Calculated properties

When B2NP (space group Cmm2) is calculated with PET-OMAD-S+D3(BJ) (machine-learned potential) (remark: without LO-TO splitting), the maximum zone-center phonon frequency (no LO-TO splitting) is 1216 1/cm.